Simulation summary

compound, symmetry, case, functional, VBM depth below vacuum [eV]
lead selenide, "Cmcm, No. 63", "2D form, 3 layers thick", rev-vdW-DF2, 4.63